DFT results

When extra O atom at an interstitial site near the amorphous HfO₂/amorphous In₃GaZn₂O₈ interface (1.0 Å into the amorphous HfO2 from interface 1, bonded to 1 In + 2 O at charge +2, bonded to 1 Hf + 1 In + 1 Zn at charge -2) is calculated with HISS (remark: one site in one model; shallow levels aren't counted), the stable defect charge at E_F − E_V = 0, with E_V that of a-In₃GaZn₂O₈ is 1 e and the stable charge state at the CBM of amorphous In₃GaZn₂O₈ is -2 e.

When near-interface oxygen vacancy in a-Al₂O₃/a-In₃GaZn₂O₈ (2.6 Å into the amorphous In3GaZn2O8 from interface 1) is calculated with TASK (remark: one site in one model; shallow levels aren't counted; the defect moves or rebonds away from this site; a lower structure may be missing), the stable defect charge at E_F − E_V = 0, with E_V that of a-In₃GaZn₂O₈ is 2 e and the stable charge state at the CBM of amorphous In₃GaZn₂O₈ is 0.00 e.